DFT results

According to PBE, the Ir-Be compound IrBe$_2$ in I4/mmm has a net magnetic moment μ of 0.00 μ_B/atom.